Relaxed structures from a DFT study of interstitial H near the interface of pseudomorphic Si on Si0.75Ge0.25(001)

They can include metastable forms and reference structures, such as a clean host or a free molecule. Learned potentials proposed many of the starting structures, and made any amorphous part.

A periodic cell (Ge30HSi210, net moment 1 μB), relaxed in r2SCAN:
241
Lattice="12.287 0 0 0 12.287 0 0 0 32.6992" pbc="T T T"
Si 7.988 0.604 0.692
Si 11.671 1.871 0.697
Si 3.066 3.061 0.715
Si 6.742 4.327 0.694
Ge 10.44 5.527 0.718
Si 1.846 6.747 0.713
Si 5.52 7.999 0.711
Ge 9.206 9.22 0.718
Ge 0.634 10.406 0.696
Si 4.309 11.672 0.719
Ge 0.013 0.026 2.082
Si 3.693 1.227 2.075
Ge 7.378 2.465 2.077
Si 11.07 3.667 2.1
Si 2.43 4.896 2.056
Si 6.162 6.165 2.051
Si 9.841 7.377 2.114
Si 1.242 8.559 2.103
Si 4.903 9.829 2.083
Si 8.552 11.08 2.083
Si 5.521 1.813 3.446
Si 0.609 4.313 3.445
Ge 4.289 5.546 3.425
Si 7.985 6.772 3.423
Si 6.734 10.447 3.447
Si 1.881 0.614 3.453
Si 9.248 3.057 3.461
Si 11.688 7.967 3.461
Si 3.069 9.219 3.452
Ge 10.404 11.674 3.482
Si 6.145 0.001 4.816
Ge 1.223 2.456 4.844
Ge 8.613 4.921 4.829
Si 0.006 6.132 4.832
Si 3.647 7.385 4.818
Si 7.364 8.594 4.768
Si 11.075 9.799 4.805
Si 2.489 11.074 4.801
Si 9.811 1.254 4.868
Ge 4.916 3.658 4.852
Si 7.962 0.644 6.189
Si 11.643 1.84 6.235
Si 3.061 3.074 6.25
Si 6.771 4.289 6.228
Si 10.48 5.513 6.217
Si 1.841 6.742 6.192
Ge 5.532 7.954 6.173
Ge 9.221 9.163 6.169
Ge 0.626 10.46 6.189
Si 4.302 11.719 6.168
Si 1.222 8.574 7.54
Si 0 0.025 7.597
Si 3.691 1.233 7.577
Si 7.373 2.459 7.576
Si 11.062 3.681 7.594
Si 2.454 4.918 7.581
Si 6.139 6.105 7.582
Si 9.815 7.313 7.574
Ge 4.928 9.873 7.556
Ge 8.618 11.075 7.57
Si 1.851 0.631 8.936
Si 5.53 1.867 8.927
Si 9.214 3.054 8.943
Si 0.621 4.3 8.948
Si 4.303 5.49 8.936
Si 7.98 6.707 8.921
Ge 11.664 7.983 8.948
Ge 3.036 9.224 8.947
Si 6.773 10.448 8.947
Si 10.473 11.678 8.968
Ge 6.176 0.023 10.313
Si 9.824 1.217 10.303
Si 1.265 2.469 10.297
Si 4.913 3.672 10.32
Si 8.57 4.885 10.29
Si 0.027 6.127 10.321
Ge 3.694 7.331 10.344
Ge 7.383 8.579 10.311
Si 11.056 9.848 10.345
Si 2.402 11.084 10.31
Si 8.029 0.627 11.715
Ge 11.699 1.804 11.672
Si 3.074 3.074 11.688
Si 6.755 4.289 11.676
Ge 10.419 5.553 11.663
Si 1.828 6.729 11.719
Si 5.551 7.942 11.719
Si 9.223 9.24 11.703
Si 0.614 10.432 11.694
Ge 4.262 11.684 11.686
Si 7.394 2.471 13.043
Si 1.251 8.598 13.04
Si 3.645 1.243 13.07
Ge 11.058 3.683 13.091
Si 2.471 4.903 13.066
Si 6.157 6.112 13.069
Si 9.787 7.401 13.055
Ge 4.927 9.802 13.093
Si 8.614 11.066 13.073
Si 0.012 12.238 13.082
Si 1.843 0.566 14.433
Ge 5.53 1.845 14.43
Si 9.18 3.095 14.446
Si 0.653 4.283 14.425
Si 4.311 5.518 14.425
Si 7.981 6.76 14.433
Ge 11.659 8.016 14.412
Si 10.456 11.655 14.432
Si 3.051 9.189 14.452
Si 6.793 10.452 14.454
Ge 9.811 1.226 15.81
Ge 1.244 2.431 15.818
Si 4.919 3.708 15.818
Si 8.592 4.929 15.805
Ge 0.007 6.119 15.807
Si 3.706 7.36 15.782
Si 7.378 8.6 15.796
Si 11.054 9.849 15.832
Si 2.455 11.027 15.811
Si 6.144 12.265 15.816
Si 1.893 6.73 17.14
Si 7.953 0.6 17.192
Si 11.667 1.837 17.203
Si 3.11 3.067 17.188
Si 6.759 4.312 17.166
Si 10.42 5.513 17.182
Si 5.535 7.988 17.153
Si 9.207 9.216 17.163
Si 0.615 10.437 17.182
Si 4.298 11.661 17.157
Si 3.7 1.216 18.522
Si 7.364 2.464 18.523
Si 11.049 3.683 18.541
Si 2.467 4.907 18.521
Si 6.138 6.149 18.521
Si 9.803 7.371 18.515
Si 4.935 9.836 18.511
Si 8.599 11.052 18.532
Si 0.005 12.277 18.54
Si 1.275 8.492 18.609
H 1.65 7.228 19.579
Si 1.847 0.631 19.878
Si 5.529 1.848 19.882
Si 9.203 3.074 19.884
Si 0.609 4.321 19.874
Si 4.296 5.545 19.879
Si 7.972 6.762 19.881
Si 11.61 7.994 19.895
Si 3.119 9.261 19.898
Si 6.762 10.445 19.884
Si 10.438 11.68 19.882
Si 6.145 0.005 21.233
Si 9.823 1.234 21.234
Si 1.224 2.475 21.225
Si 4.909 3.697 21.229
Si 8.591 4.919 21.233
Si 12.265 6.157 21.235
Si 3.694 7.394 21.236
Si 7.368 8.604 21.239
Si 11.043 9.847 21.241
Si 2.462 11.087 21.24
Si 7.986 0.615 22.588
Si 11.67 1.85 22.579
Si 3.066 3.083 22.58
Si 6.752 4.304 22.584
Si 10.434 5.525 22.59
Si 1.836 6.775 22.573
Si 5.533 7.987 22.596
Si 9.208 9.219 22.593
Si 0.614 10.45 22.581
Si 4.306 11.686 22.591
Si 12.285 0.007 23.932
Si 3.684 1.242 23.937
Si 7.369 2.461 23.935
Si 11.052 3.686 23.94
Si 2.451 4.929 23.927
Si 6.145 6.145 23.943
Si 9.826 7.372 23.939
Si 1.226 8.608 23.936
Si 4.915 9.836 23.938
Si 8.597 11.062 23.944
Si 1.84 0.623 25.285
Si 5.527 1.85 25.288
Si 9.211 3.071 25.29
Si 0.612 4.309 25.283
Si 4.295 5.535 25.284
Si 7.987 6.759 25.293
Si 11.669 7.992 25.287
Si 3.069 9.224 25.285
Si 6.753 10.449 25.293
Si 10.444 11.679 25.289
Si 6.138 0.006 26.641
Si 9.827 1.232 26.645
Si 1.227 2.467 26.637
Si 4.911 3.693 26.637
Si 8.598 4.914 26.643
Si 12.284 6.149 26.639
Si 3.683 7.379 26.634
Si 7.371 8.604 26.64
Si 11.057 9.835 26.64
Si 2.455 11.067 26.636
Si 7.981 0.617 27.993
Si 11.673 1.851 27.992
Si 3.071 3.078 27.99
Si 6.752 4.302 27.992
Si 10.441 5.528 27.991
Si 1.843 6.764 27.987
Si 5.527 7.987 27.985
Si 9.214 9.221 27.991
Si 0.615 10.449 27.988
Si 4.295 11.679 27.992
Si 0.004 0.005 29.339
Si 3.684 1.236 29.345
Si 7.365 2.458 29.345
Si 2.458 4.922 29.339
Si 6.134 6.144 29.34
Si 9.823 7.372 29.337
Si 1.231 8.607 29.34
Si 4.915 9.829 29.334
Si 8.598 11.063 29.345
Si 11.057 3.69 29.35
Si 1.844 0.617 30.696
Si 5.524 1.846 30.704
Si 9.208 3.07 30.695
Si 0.621 4.306 30.694
Si 4.295 5.533 30.7
Si 7.975 6.761 30.686
Si 11.671 7.984 30.68
Si 3.08 9.213 30.691
Si 6.752 10.447 30.691
Si 10.447 11.682 30.688
Si 1.23 2.462 32.048
Si 8.574 4.913 32.032
Si 0.019 6.156 32.039
Si 7.342 8.596 32.036
Si 11.055 9.828 32.014
Si 2.494 11.064 32.034
Si 9.832 1.231 32.052
Si 4.901 3.689 32.057
Si 3.683 7.374 32.059
Si 6.142 12.285 32.052

A periodic cell (Ge30HSi210, net moment 1 μB), relaxed in r2SCAN:
241
Lattice="12.287 0 0 0 12.287 0 0 0 32.6992" pbc="T T T"
Si 7.99 0.601 0.69
Si 11.672 1.867 0.695
Si 3.067 3.058 0.713
Si 6.743 4.323 0.692
Ge 10.441 5.523 0.716
Si 1.848 6.744 0.711
Si 5.522 7.996 0.708
Ge 9.207 9.216 0.716
Ge 0.636 10.402 0.693
Si 4.31 11.669 0.716
Si 6.162 6.162 2.048
Ge 0.014 0.022 2.08
Si 3.693 1.223 2.073
Ge 7.378 2.462 2.075
Si 11.07 3.663 2.097
Si 2.429 4.893 2.054
Si 9.841 7.373 2.112
Si 1.242 8.556 2.101
Si 4.903 9.825 2.08
Si 8.553 11.076 2.08
Si 5.52 1.81 3.444
Si 0.608 4.311 3.442
Ge 4.288 5.544 3.422
Si 7.985 6.769 3.421
Si 3.068 9.217 3.45
Si 6.733 10.445 3.445
Si 1.881 0.612 3.45
Si 9.247 3.054 3.459
Si 11.688 7.965 3.459
Ge 10.403 11.672 3.48
Si 6.143 -0.001 4.813
Ge 1.22 2.454 4.842
Ge 4.913 3.656 4.849
Ge 8.611 4.919 4.827
Si 0.003 6.13 4.83
Si 3.645 7.383 4.815
Si 7.362 8.592 4.765
Si 11.074 9.796 4.803
Si 2.488 11.072 4.799
Si 9.81 1.252 4.866
Si 7.96 0.643 6.186
Si 11.64 1.839 6.233
Si 3.057 3.074 6.247
Si 6.768 4.288 6.226
Si 10.477 5.512 6.215
Si 1.838 6.741 6.189
Ge 5.529 7.953 6.169
Ge 9.219 9.161 6.167
Ge 0.624 10.459 6.187
Si 4.299 11.718 6.165
Si 1.218 8.573 7.538
Si 12.283 0.024 7.596
Si 3.687 1.232 7.573
Si 7.369 2.458 7.574
Si 11.057 3.68 7.592
Si 2.45 4.918 7.578
Si 6.135 6.104 7.579
Si 9.81 7.312 7.573
Ge 4.924 9.871 7.554
Ge 8.614 11.073 7.567
Si 1.847 0.631 8.934
Si 5.524 1.867 8.924
Si 9.208 3.054 8.941
Si 0.616 4.301 8.946
Si 4.299 5.491 8.932
Si 7.975 6.706 8.92
Ge 11.66 7.984 8.947
Ge 3.031 9.224 8.944
Si 6.769 10.447 8.944
Si 10.468 11.678 8.966
Ge 6.168 0.022 10.308
Si 9.817 1.218 10.302
Si 1.26 2.47 10.294
Si 4.909 3.675 10.316
Si 8.562 4.883 10.29
Si 0.021 6.128 10.32
Ge 3.689 7.332 10.341
Ge 7.378 8.578 10.31
Si 11.05 9.847 10.345
Si 2.396 11.083 10.308
Si 8.017 0.628 11.71
Ge 11.693 1.807 11.667
Si 3.07 3.079 11.682
Si 6.747 4.289 11.679
Ge 10.412 5.554 11.662
Si 1.822 6.731 11.716
Si 5.545 7.942 11.716
Si 9.217 9.24 11.703
Si 0.608 10.433 11.693
Ge 4.256 11.682 11.685
Si 7.383 2.467 13.043
Si 1.244 8.598 13.039
Si 3.642 1.248 13.06
Ge 11.052 3.684 13.088
Si 2.465 4.905 13.063
Si 6.149 6.114 13.069
Si 9.781 7.401 13.057
Ge 4.919 9.798 13.094
Si 8.599 11.068 13.066
Si 0.004 12.242 13.077
Si 1.841 0.577 14.419
Ge 5.52 1.837 14.435
Si 9.173 3.093 14.441
Si 0.646 4.288 14.422
Si 4.302 5.522 14.427
Si 7.971 6.76 14.435
Ge 11.655 8.014 14.414
Si 10.439 11.66 14.418
Si 3.043 9.186 14.454
Si 6.784 10.448 14.457
Ge 9.803 1.227 15.806
Ge 1.237 2.436 15.812
Si 4.915 3.711 15.814
Si 8.588 4.926 15.799
Ge 0.008 6.118 15.816
Si 3.69 7.355 15.794
Si 7.368 8.6 15.804
Si 11.031 9.858 15.812
Si 2.451 11.042 15.79
Si 6.133 12.253 15.827
Si 0.6 10.462 17.14
Si 7.947 0.594 17.192
Si 11.66 1.841 17.199
Si 3.102 3.08 17.181
Si 6.759 4.306 17.16
Si 10.415 5.511 17.178
Si 1.878 6.747 17.172
Si 5.519 7.984 17.162
Si 9.203 9.209 17.166
Si 4.277 11.65 17.169
Si 3.695 1.226 18.517
Si 7.365 2.459 18.522
Si 11.048 3.685 18.536
Si 2.465 4.909 18.537
Si 6.144 6.141 18.515
Si 9.816 7.365 18.519
Si 1.198 8.598 18.461
Si 4.893 9.813 18.531
Si 8.584 11.043 18.53
Si 12.282 12.283 18.53
Si 11.669 7.985 19.849
Si 1.844 0.639 19.867
Si 5.532 1.833 19.88
Si 9.208 3.065 19.881
Si 0.61 4.307 19.878
Si 4.32 5.507 19.875
Si 7.979 6.754 19.874
Si 6.74 10.427 19.884
Si 10.435 11.665 19.877
Si 2.948 9.177 19.966
H 1.69 8.724 20.898
Si 9.831 1.224 21.23
Si 1.227 2.469 21.23
Si 4.923 3.672 21.236
Si 8.604 4.914 21.228
Si 0.014 6.156 21.221
Si 7.384 8.595 21.234
Si 11.075 9.828 21.22
Si 2.467 11.122 21.249
Si 6.155 12.282 21.232
Si 3.732 7.325 21.253
Si 7.995 0.608 22.584
Si 11.674 1.843 22.581
Si 3.074 3.071 22.584
Si 6.766 4.295 22.584
Si 10.455 5.533 22.572
Si 1.863 6.747 22.584
Si 5.556 7.981 22.595
Si 9.232 9.215 22.576
Si 0.625 10.463 22.58
Si 4.319 11.686 22.591
Si 12.281 0.004 23.94
Si 3.689 1.234 23.941
Si 7.378 2.452 23.935
Si 11.062 3.688 23.929
Si 2.457 4.906 23.942
Si 6.153 6.133 23.943
Si 9.837 7.37 23.93
Si 1.242 8.605 23.92
Si 4.919 9.828 23.933
Si 8.609 11.053 23.934
Si 1.842 0.616 25.287
Si 5.534 1.844 25.288
Si 9.22 3.069 25.284
Si 0.615 4.295 25.29
Si 4.303 5.524 25.287
Si 7.998 6.753 25.287
Si 11.684 7.987 25.276
Si 3.075 9.215 25.283
Si 6.763 10.44 25.283
Si 10.444 11.675 25.292
Si 9.831 1.23 26.643
Si 1.23 2.456 26.643
Si 4.92 3.684 26.64
Si 8.605 4.908 26.639
Si 0.004 6.144 26.635
Si 3.69 7.371 26.632
Si 7.379 8.597 26.634
Si 11.065 9.827 26.634
Si 2.461 11.059 26.634
Si 6.146 12.284 26.636
Si 7.985 0.613 27.99
Si 11.676 1.842 27.995
Si 3.077 3.071 27.99
Si 6.76 4.296 27.991
Si 10.447 5.524 27.988
Si 1.848 6.758 27.985
Si 5.534 7.981 27.981
Si 9.22 9.214 27.986
Si 0.62 10.442 27.985
Si 4.302 11.672 27.988
Si 3.689 1.229 29.343
Si 7.369 2.452 29.345
Si 11.062 3.685 29.348
Si 2.462 4.917 29.338
Si 6.139 6.139 29.338
Si 9.827 7.366 29.335
Si 1.235 8.601 29.337
Si 4.92 9.823 29.331
Si 8.604 11.058 29.34
Si 0.007 12.284 29.339
Si 1.847 0.612 30.694
Si 5.527 1.841 30.703
Si 9.212 3.066 30.693
Si 0.624 4.302 30.692
Si 4.298 5.529 30.698
Si 7.979 6.756 30.684
Si 11.674 7.979 30.678
Si 3.084 9.207 30.688
Si 6.756 10.442 30.687
Si 10.45 11.676 30.687
Si 1.233 2.457 32.046
Si 8.576 4.909 32.03
Si 0.021 6.151 32.037
Si 7.345 8.592 32.033
Si 11.057 9.822 32.013
Si 2.497 11.058 32.031
Si 6.145 12.28 32.049
Si 9.835 1.226 32.05
Si 4.903 3.685 32.055
Si 3.686 7.369 32.057

A periodic cell (Ge30HSi210, net moment 1 μB), relaxed in r2SCAN:
241
Lattice="12.287 0 0 0 12.287 0 0 0 32.6992" pbc="T T T"
Si 7.987 0.607 0.694
Si 11.668 1.875 0.7
Si 3.064 3.065 0.718
Si 6.741 4.33 0.697
Ge 10.439 5.53 0.721
Si 1.846 6.751 0.715
Si 5.521 8.004 0.714
Ge 9.206 9.223 0.719
Ge 0.634 10.409 0.697
Si 4.308 11.676 0.72
Ge 0.013 0.028 2.083
Si 3.693 1.229 2.076
Ge 7.377 2.468 2.079
Si 11.069 3.67 2.102
Si 2.429 4.899 2.058
Si 6.162 6.168 2.052
Si 9.841 7.38 2.115
Si 1.242 8.562 2.104
Si 4.903 9.832 2.084
Si 8.552 11.082 2.083
Si 5.521 1.813 3.447
Si 0.609 4.314 3.445
Ge 4.289 5.547 3.425
Si 7.986 6.772 3.424
Si 6.735 10.449 3.448
Si 1.882 0.615 3.452
Si 9.248 3.058 3.462
Si 11.689 7.968 3.461
Si 3.07 9.22 3.452
Ge 10.404 11.674 3.482
Si 6.146 0.002 4.815
Ge 1.223 2.456 4.842
Ge 8.613 4.922 4.829
Si 0.006 6.133 4.832
Si 3.647 7.385 4.816
Si 7.365 8.594 4.767
Si 11.076 9.799 4.804
Si 2.49 11.074 4.8
Si 9.812 1.254 4.867
Ge 4.916 3.658 4.851
Si 7.964 0.642 6.187
Si 11.646 1.838 6.233
Si 3.061 3.072 6.247
Si 6.771 4.287 6.227
Si 10.481 5.511 6.216
Si 1.842 6.74 6.19
Ge 5.533 7.952 6.169
Ge 9.223 9.161 6.168
Ge 0.628 10.458 6.187
Si 4.303 11.717 6.166
Si 1.223 8.572 7.538
Si 0.002 0.022 7.595
Si 3.693 1.23 7.573
Si 7.375 2.456 7.574
Si 11.065 3.678 7.591
Si 2.455 4.916 7.578
Si 6.14 6.103 7.579
Si 9.816 7.311 7.573
Ge 4.929 9.869 7.553
Ge 8.62 11.072 7.568
Si 1.854 0.626 8.933
Si 5.531 1.862 8.922
Si 9.217 3.049 8.938
Si 0.624 4.296 8.945
Si 4.306 5.487 8.932
Si 7.982 6.702 8.918
Ge 11.667 7.979 8.946
Ge 3.038 9.22 8.944
Si 6.775 10.441 8.941
Si 10.476 11.673 8.965
Ge 6.175 0.014 10.304
Si 9.826 1.212 10.299
Si 1.268 2.465 10.292
Si 4.917 3.669 10.313
Si 8.574 4.878 10.284
Si 0.03 6.123 10.318
Ge 3.697 7.327 10.34
Ge 7.386 8.574 10.308
Si 11.059 9.843 10.343
Si 2.405 11.079 10.307
Si 8.027 0.615 11.702
Ge 11.702 1.8 11.665
Si 3.079 3.069 11.68
Si 6.76 4.28 11.669
Ge 10.422 5.546 11.657
Si 1.832 6.724 11.715
Si 5.554 7.936 11.714
Si 9.227 9.232 11.7
Si 0.618 10.427 11.692
Ge 4.266 11.675 11.685
Si 7.391 2.453 13.028
Si 1.257 8.592 13.037
Si 3.65 1.239 13.063
Ge 11.062 3.676 13.084
Si 2.477 4.896 13.058
Si 6.166 6.104 13.059
Si 9.794 7.392 13.051
Ge 4.931 9.791 13.095
Si 8.613 11.058 13.064
Si 0.015 12.236 13.076
Si 1.848 0.566 14.422
Ge 5.534 1.832 14.428
Si 9.178 3.071 14.423
Si 0.658 4.279 14.417
Si 4.323 5.507 14.412
Si 7.986 6.751 14.428
Ge 11.668 8.004 14.408
Si 10.453 11.649 14.419
Si 3.055 9.178 14.454
Si 6.799 10.441 14.455
Ge 9.811 1.215 15.802
Ge 1.244 2.428 15.813
Si 4.924 3.701 15.811
Si 8.586 4.899 15.774
Ge 0.025 6.11 15.809
Si 3.722 7.339 15.774
Si 7.39 8.591 15.8
Si 11.053 9.847 15.813
Si 2.458 11.031 15.797
Si 6.146 12.252 15.818
Si 10.418 5.47 17.139
Si 5.542 7.981 17.149
Si 7.956 0.593 17.19
Si 11.665 1.828 17.198
Si 3.112 3.066 17.18
Si 6.763 4.304 17.16
Si 1.915 6.726 17.15
Si 9.225 9.21 17.164
Si 0.611 10.44 17.16
Si 4.295 11.651 17.157
Si 3.701 1.212 18.519
Si 7.366 2.46 18.521
Si 11.051 3.671 18.534
Si 2.478 4.897 18.531
Si 6.152 6.146 18.517
Si 9.803 7.313 18.458
Si 1.298 8.575 18.456
Si 4.914 9.817 18.516
Si 8.591 11.042 18.534
Si 0.006 12.272 18.534
Si 11.795 7.645 19.622
Si 1.856 0.597 19.873
Si 5.53 1.843 19.88
Si 9.195 3.102 19.881
Si 0.633 4.248 19.87
Si 4.315 5.525 19.879
Si 7.987 6.774 19.88
Si 3.077 9.204 19.881
Si 6.745 10.447 19.881
Si 10.409 11.76 19.872
H 11.363 8.914 20.548
Si 6.14 0.007 21.235
Si 9.808 1.281 21.242
Si 1.241 2.426 21.232
Si 4.918 3.685 21.233
Si 8.589 4.938 21.232
Si 0.033 6.057 21.238
Si 3.693 7.366 21.23
Si 7.366 8.614 21.23
Si 2.462 11.051 21.226
Si 10.938 10.177 21.487
Si 7.978 0.625 22.592
Si 11.671 1.857 22.586
Si 3.072 3.077 22.583
Si 6.754 4.31 22.587
Si 10.438 5.54 22.578
Si 1.847 6.766 22.58
Si 5.528 7.994 22.587
Si 0.645 10.504 22.646
Si 4.295 11.681 22.586
Si 9.15 9.246 22.652
Si 3.683 1.239 23.94
Si 7.367 2.468 23.941
Si 11.058 3.701 23.936
Si 2.455 4.923 23.934
Si 6.141 6.152 23.938
Si 9.832 7.382 23.939
Si 1.219 8.606 23.936
Si 4.908 9.84 23.939
Si 0.004 0.045 23.976
Si 8.567 11.091 23.982
Si 1.849 0.651 25.316
Si 5.523 1.855 25.292
Si 9.214 3.081 25.288
Si 0.612 4.318 25.29
Si 4.296 5.54 25.288
Si 7.985 6.767 25.288
Si 11.667 8.001 25.295
Si 3.064 9.228 25.286
Si 6.727 10.465 25.318
Si 10.438 11.69 25.303
Si 4.909 3.699 26.641
Si 8.596 4.922 26.641
Si 12.283 6.157 26.644
Si 3.68 7.385 26.636
Si 7.368 8.61 26.641
Si 11.053 9.844 26.648
Si 2.453 11.074 26.642
Si 6.122 0.02 26.66
Si 9.825 1.245 26.653
Si 1.23 2.489 26.66
Si 7.977 0.626 27.998
Si 11.672 1.861 28.002
Si 3.074 3.094 28.004
Si 6.752 4.308 27.992
Si 10.438 5.535 27.993
Si 1.841 6.772 27.992
Si 5.525 7.992 27.987
Si 9.21 9.226 27.995
Si 0.613 10.457 27.993
Si 4.285 11.687 28.006
Si 0.002 0.012 29.344
Si 2.458 4.935 29.35
Si 6.132 6.149 29.342
Si 9.821 7.378 29.34
Si 1.23 8.614 29.344
Si 4.914 9.834 29.338
Si 8.596 11.07 29.347
Si 3.677 1.245 29.356
Si 7.362 2.465 29.35
Si 11.054 3.699 29.356
Si 1.839 0.625 30.704
Si 5.521 1.852 30.709
Si 9.206 3.076 30.699
Si 0.619 4.314 30.699
Si 4.296 5.541 30.708
Si 7.974 6.765 30.688
Si 11.669 7.989 30.683
Si 3.08 9.217 30.695
Si 6.751 10.452 30.694
Si 10.445 11.687 30.69
Si 8.572 4.918 32.035
Si 0.017 6.162 32.042
Si 7.342 8.6 32.038
Si 11.053 9.832 32.016
Si 2.493 11.069 32.036
Si 6.141 0.003 32.054
Si 9.83 1.235 32.054
Si 1.226 2.469 32.053
Si 4.9 3.694 32.061
Si 3.683 7.38 32.065
